P on Zn's site in MgZnSe2 [P-4m2] (an ordered alloy, with the pure elements as reservoirs) was studied in HSE06 hybrid DFT (remark: not checked against measurements), where its formation energy with the Fermi level at midgap equals 3.70 eV, its favoured charge state with the Fermi energy at the middle of the band gap equals 1 e, its formation energy at the VBM for charge state +3 equals 1.17 eV, its formation energy at the VBM for charge state +2 equals 1.62 eV, its formation energy at the VBM for charge state +1 equals 2.23 eV and its formation energy at the VBM for charge state 0 equals 3.98 eV.
A palladium dopant on a gallium site (Pd_Ga) in luzonite-type Ga0.75Al0.25As (an ordered alloy, with the pure elements as reservoirs) was studied in r2SCAN with HSE06 band edges (remark: not checked against measurements), where its formation energy with the Fermi level at midgap equals 2.06 eV and its favoured charge state with the Fermi energy at the middle of the band gap equals -1 e.
Potassium at an interstitial site (K_i) in BN [F-43m] (with the pure elements as reservoirs) was studied in HSE06 hybrid DFT (remark: a lower state may be missing; not converged with the cell's size; not checked against measurements), where its formation energy with the Fermi level at midgap equals 23.12 eV, its favoured charge state with the Fermi energy at the middle of the band gap equals 1 e and its formation energy at the VBM for charge state +1 equals 20.23 eV.